NbMn2B4 in Immm by r2SCAN → magnetic moment 0.67 μB per atom
VO(PO4) in P4/n by r2SCAN+rVV10 → magnetic moment 0.00 μB per atom
SrCo2BP in I4mm by r2SCAN+rVV10 → computed band gap 0.00 eV
Mg17Ba2 in R-3m, No. 166 by r2SCAN → width of the hyperbolic range of photon energy 0.00 eV, chroma C* 0.00, lightness L* 91, redness a* 0.00, yellowness b* 0.00, least plasma energy over polarisations 3.17 eV
CaPd2Zn in I4/mmm by r2SCAN → magnetic moment 0.00 μB per atom
PtPI in F-43m, No. 216 by r2SCAN+rVV10 → hole mass in the heaviest direction 0.942 mₑ, holes' distance to the next band at their edge 0.00 eV, limited density-of-states mass of the electrons 0.60 mₑ
Sr3PbO4 in R3m by r2SCAN, averaged at 300 K → mean hole mass 0.37 mₑ
Li2PdSb in F-43m by PBEsol with the coupling to phonons → Sommerfeld coefficient γ 4.14 mJ/(mol K²)
ordered AgBr0.25Cl0.75 in Pm-3m, No. 221 by r2SCAN → hole mass in the heaviest direction 0.778 mₑ, holes' distance to the next band at their edge 0.00 eV, greatest mass of either carrier in any direction 0.78 mₑ, greater of the two carriers' density-of-states masses 1.72 mₑ
Be2VN3 in Cc by r2SCAN → volume 8.7 Å³ per atom
Ra in Fm-3m by r2SCAN → density 5.04 g/cm³, cohesive energy 1.45 eV/atom, states at Fermi level 0.747 per eV per atom; vs measured: Ra (Im-3m): cohesive energy 160 kJ/mol (0 K); Ra (bcc, Im-3m): density 5.5 g/cm³ (293.15 K)
Li2ZrS3 in P-1 by r2SCAN → computed band gap 1.41 eV
ZrCe2O6 in P-3m1, No. 164 by r2SCAN → formation energy -3.68 eV per atom
ZnCa in Cmcm, No. 63 by PBEsol → phonon-limited resistivity at 300 K 18.6 μΩ cm
ZnCaSi in P6_3/mmc, No. 194 by linear response in PBEsol → electron-phonon coupling λ 0.19
TaAlO4 in I4_1md, No. 109 by r2SCAN → formation energy -3.17 eV per atom